At the PBE0-D3(BJ) level, gaseous HfF4(SMe2) shows a dipole moment of 5.15 D, an energy of the highest occupied molecular orbital of -8.01 eV, a theoretical HOMO-LUMO separation of 7.49 eV, a zero-point vibrational correction of 224.6 kJ/mol, an absolute entropy at 298 K (standard state) of 468 J/(mol K) and a harmonic frequency of the strongest IR band of 624 1/cm.

At the scalar-relativistic r2SCAN level, an isolated Lu⁰–Os⁰ atom pair (μ < 0 if Os is δ−, lowest-energy electronic solution found) shows a dipole moment at a separation of 0.45 Å of 0.62 D, a dipole moment at a separation of 0.5 Å of -0.92 D, a dipole moment at a separation of 0.6 Å of -2.50 D, a dipole moment at a separation of 0.7 Å of -4.88 D, a dipole moment at a separation of 0.8 Å of -3.87 D and a dipole moment at a separation of 0.9 Å of -3.27 D.

At the scalar-relativistic r2SCAN level, an isolated Sn⁰–Te⁰ atom pair (μ < 0 if Te is δ−, lowest-energy electronic solution found) shows a dipole moment at a separation of 0.8 Å of -0.38 D, a dipole moment at a separation of 0.9 Å of 0.13 D, a dipole moment at a separation of 1 Å of 0.76 D, a dipole moment at a separation of 1.1 Å of 1.07 D, a dipole moment at a separation of 1.2 Å of 1.17 D and a dipole moment at a separation of 1.3 Å of 1.16 D.

At the ωB97X-D3(BJ) level, gaseous Rh(EtCp)(SiH3)2(CO) shows a dipole moment of 3.89 D.